double perovskite Sr2CuTeO6 was studied in r2SCAN, where its calculated slope of the minimum direct gap vs. ln(V/V0) equals 2.09 eV, its relative change in magnetic moment per unit volumetric strain, (dM/M)/(dV/V) equals 0.06 and its K equals 129 GPa.
Within r2SCAN+rVV10, Ba6BiSb2P [P21/c] is found to have a calculated slope of the minimum direct gap vs. ln(V/V0) of -0.04 eV and a K of 23.9 GPa.
Within r2SCAN, monoclinic La2ScInO6 [No. 14] is found to have a calculated slope of the minimum direct gap vs. ln(V/V0) of -1.48 eV and a K of 163 GPa.
trigonal SrCu2Te2 [No. 164] was studied in r2SCAN+rVV10, where its calculated slope of the minimum direct gap vs. ln(V/V0) equals -1.45 eV and its K equals 55.8 GPa.
Within r2SCAN, HoWO4Cl [C2/m] (remark: 4f levels left out) is found to have a calculated slope of the minimum direct gap vs. ln(V/V0) of -0.95 eV and a K of 79.7 GPa.
Within r2SCAN+U, triclinic YMnW2O8 [No. 1] is found to have a calculated slope of the minimum direct gap vs. ln(V/V0) of 1.13 eV, a relative change in magnetic moment per unit volumetric strain, (dM/M)/(dV/V) of 0.05 and a K of 87.8 GPa.
Within r2SCAN, orthorhombic NdC6N9 [No. 63] (remark: 4f levels left out) is found to have a calculated slope of the minimum direct gap vs. ln(V/V0) of -0.39 eV and a K of 22.4 GPa.
Within r2SCAN+U, Cr3Sb(PO4)6 [P1] is found to have a calculated slope of the minimum direct gap vs. ln(V/V0) of -0.83 eV, a relative change in magnetic moment per unit volumetric strain, (dM/M)/(dV/V) of 0.60 and a K of 65.5 GPa.
cubic Au3TaTe4 [No. 215] was studied in r2SCAN+rVV10, where its calculated slope of the minimum direct gap vs. ln(V/V0) equals 0.32 eV and its K equals 32.4 GPa.
orthorhombic LaWN3 [No. 40] was studied in r2SCAN, where its calculated slope of the minimum direct gap vs. ln(V/V0) equals 1.32 eV and its K equals 80.3 GPa.
Within r2SCAN+U, MnSn2TaO8 [Cmmm] is found to have a calculated slope of the minimum direct gap vs. ln(V/V0) of -3.71 eV, a relative change in magnetic moment per unit volumetric strain, (dM/M)/(dV/V) of 0.22 and a K of 216 GPa.
orthorhombic FeGeOS [No. 19] was studied in r2SCAN, where its calculated slope of the minimum direct gap vs. ln(V/V0) equals 1.21 eV, its relative change in magnetic moment per unit volumetric strain, (dM/M)/(dV/V) equals 0.18 and its K equals 45.5 GPa.